Calculated properties

At the vdW-DF2 level, monoclinic ordered TiSi0.5Ge1.5 in C2 (remark: doubtful: it includes the strain energy of another functional's geometry) shows an enthalpy of formation of -0.04 eV per atom.